{"compound": "bare (111) surface of cubic bixbyite In2O3", "system": "F atom (in F5W; bonded to W; F-W 1.88 Å) of reacted WF6 (split into F5W (on In and O) and F (on In)), 0.56 nm⁻² coverage", "method": "r²SCAN+rVV10", "remark": "other products may be lower", "height h above the top non-H atom of the adsorbate-free slab [angstrom]": 2.9}
{"compound": "clean AlN(10-10)", "system": "F atom (bonded to C, and to Al of the surface; F-C 1.50 Å, F-surface Al 1.95 Å) of intact adsorbed hexafluoroacetylacetone (enol), 1.08 nm⁻² coverage", "method": "r²SCAN+rVV10", "remark": "at best metastable, as a reacted form is lower", "height h above the top non-H atom of the adsorbate-free slab [angstrom]": 1.8}
{"compound": "clean (001)-oriented C54 TiSi2 surface", "system": "O atom (bonded to C; O-C 1.14 Å) of intact adsorbed Mo(CO)6, 0.64 nm⁻² coverage", "method": "r²SCAN+rVV10", "remark": "the thin slab distorts; the surface is metastable, as it has a lower form; at best metastable, as a reacted form is lower", "height h above the top non-H atom of the adsorbate-free slab [angstrom]": 4.0}
{"compound": "bare Cu(111) surface", "system": "O atom (bonded to C and Ge, and to Cu of the surface; O-C 1.42 Å, O-Ge 2.03 Å, O-surface Cu 1.99 Å; one of 2 alike) of intact adsorbed Ge(OMe)4, 1.14 nm⁻² coverage", "method": "r²SCAN+rVV10", "remark": "at best metastable, as a reacted form is lower", "height h above the top non-H atom of the adsorbate-free slab [angstrom]": 2.1}